Simulation summary

When the reaction SiMe(NMe2)3 → SiMe(NMe2)2* + NMe2* (SiMe(NMe2)3 = tris(dimethylamino)(methyl)silane) on amorphous HfO2 with 6.7 OH per nm² (1.19 nm² cell) is calculated with r2SCAN+rVV10 (remark: one patch of a glass that a learned potential made; other bonds change too), the interatomic distance across the newly formed Si–O bond in the relaxed product is 1.64 angstrom and the interatomic distance across the newly formed N–Hf bond in the relaxed product is 2.18 angstrom.